According to r2SCAN, an O atom (bonded to 1 Ga and 2 Zn; to 1 Ga and 3 Zn without the defect; 2.68 Å from the defect) at an O vacancy (charge +2; the missing O was bonded to 1 Ga and 2 Zn; nearest metals Zn at 2.6 Å, Zn at 2.8 Å, Zn at 2.9 Å, Ga at 2.9 Å and Ga at 3.5 Å) in a-InGaZnO₄ (remark: such values missed their lab check; a learned potential made the glass) has an electric quadrupole coupling constant C_Q of the O-17 nucleus of 4.60 MHz and an asymmetry parameter of the nuclear quadrupole interaction of 0.35.